First-principles data

CsK2GaCl6 [Fm-3m] / PET-OMat-S (machine-learned potential) (remark: doubtful: the cell and its end members may not have kept one structure) / energy of mixing from Cs3GaCl6 and K3GaCl6 in the Fm-3m structure: 62.66 meV/atom